Calculated properties

dissociation of H from adsorbed SiHOC(CH3)(CHC(CH3)(O)), leaving SiOC(CH3)(CHC(CH3)(O))* with H* also adsorbed, at Ru(10-15) was studied in rev-vdW-DF2, where its Si-H distance in the transition state (breaking bond) equals 2.14 Å, its magnitude of the transition state's imaginary frequency (rigid slab) equals 344 cm-1, its net Bader charge on the adsorbate in the transition state equals -0.42 e and its zero-point correction to the forward barrier equals -0.01 eV.
Al0.75Sc0.25N:Ga (8.33 cat%), layered hexagonal structure with the layers fixed flat (in-plane lattice fixed to that of wurtzite (0001) at -1% biaxial strain, one Al32Sc12Ga4N48 special quasirandom structure) was studied in HSE06 on r²SCAN+rVV10 geometries (remark: this method missed its lab check), where its calculated band gap (counting any defect levels) equals 2.95 eV.
B2 CuPd (space group #221) was studied in HSE06 (remark: not checked against measurements), where its product ρλ of resistivity and mean free path (constant mean free path) equals 12.4 ×10⁻¹⁶ Ω m².
Within LAK on r²SCAN geometries, 4H-SiC (P63mc) with Sb on 2.78% of the C sites (1.3×10²¹ cm⁻³) (periodic array of neutral dopants, site beside 4 Si (hexagonal), at the undoped r2SCAN lattice, site symmetry 3m, no spin-orbit coupling) (remark: not checked against measurements; another form is close in energy, and other methods may prefer it) is found to have a shift of the conduction band edge on doping (aligned at the host's cores) of -0.249 eV, a spectral weight kept by the conduction band edge of 90 % and a share of the conduction band edge on Sb of 5.6 %.
Within r²SCAN+rVV10, interstitial As in 2H-tungsten disulfide (space group #194) is found to have a distance from the As atom to its nearest neighbour, S (charge +2) of 2.47 Å and a distance from the As atom to its nearest neighbour, S (charge -1) of 2.06 Å.
the gas-phase dissociation AsH2(SMe) → AsH(SMe) + H was studied in PBE0-D3(BJ)//ωB97X-D3(BJ) (remark: not checked against measurements), where its bond dissociation energy at 0 K equals 2.73 eV.
Within r²SCAN-D4//ωB97X-D3(BJ), the gas-phase dissociation Rh(hfac)(cod) → Rh(hfac) + cod (cod: 1,5-cyclooctadiene, hfac: hexafluoroacetylacetonato) (remark: not checked against measurements; a ground state's spin is unsure) is found to have a bond dissociation energy at 0 K of 4.22 eV.
Within r²SCAN+rVV10, the reaction pyrrole → NC4H4* + H* (by N-H scission) on amorphous Al2O3 with 7.2 OH per nm² (1.11 nm² cell) (remark: this method missed its lab check on barriers; one patch of a glass that a learned potential made; the slab has a lower form) is found to have a transition-state energy (relative to the separated reactants) of 0.28 eV.